First-principles data

Ti_ad on free-standing ML 2H-WSe2 at 4% tensile biaxial strain was studied in DFT-HSE06 (remark: the same atoms are lower as another defect; a carrier spreads over the cell; such sites, shapes and spins missed their lab check), where its distance from the Ti atom to its nearest neighbour, Se (charge 0) equals 2.57 Å, its height of the Ti atom above the sheet's outer atomic plane (charge 0) equals 1.49 Å and its Bader charge of the Ti atom (charge 0) equals 1.07 e.